DFT results

SrAu2In2 (Pnma) | DFT-r2SCAN | E_form -0.6 eV atom⁻¹
CsPF6 (P6_3/mmc) | DFT-HSE06 | calculated Eg (direct) 9.86 eV
Mn11Fe8CoB19 (P1) | DFT-r2SCAN | calculated energy band gap 0.0 eV
Li2FeO3 (Cc) | PBE+U | net magnetic moment μ 0.0 μB per atom
Mg2Si (Fm-3m) | DFT-PBE | D_calc 1.98 g/cm^3 | energy above the convex hull of competing phases -49 meV atom⁻¹ | cohesive energy (E_coh) 2.68 eV atom⁻¹ [experiment: density = 1.94 g/cm³ (fluorite, 293 K)]
BaCoWO6 (P312), transition: Néel | r2SCAN+U fit to orders, Monte Carlo | Néel point from a spin-model fit to magnetic orders 6 K
Pb2CdF6 (P-3m1) | DFT-r2SCAN | average volume per atom 16 Å^3/atom
Ni2MnTeO6 (R3) | r2SCAN+U | D_calc 6.06 g/cm^3
La2Pd6Cu11 (R-3m) | DFT-r2SCAN | D_calc 9.45 g/cm^3 | energy above the convex hull of competing phases 7 meV atom⁻¹ | cohesive energy (E_coh) 4.30 eV atom⁻¹ | Fermi-level density of states 0.30 per eV per atom
B2C (Cm) | DFT-HSE06 | E_form 0.2 eV atom⁻¹
CaMnN (P4_2/mmc) | DFT-r2SCAN | D_calc 3.73 g/cm^3
CoGeSe3 (P4_2/mcm) | DFT-r2SCAN | E_form -0.3 eV atom⁻¹
CsHgSb (P6_3/mmc) | HSEsol | D_calc 6.43 g/cm^3
NaCuC2 (P4/mmm) | DFT-r2SCAN | average volume per atom 17 Å^3/atom
Zr2Fe3Si (R-3m) | DFT-PBE | D_calc 7.26 g/cm^3 | energy above the convex hull of competing phases 15 meV atom⁻¹ | cohesive energy (E_coh) 5.81 eV atom⁻¹ | Fermi-level density of states 0.50 per eV per atom
NaAg2AlF6 (Fm-3m) | DFT-HSE06 | calculated Eg (direct) 4.83 eV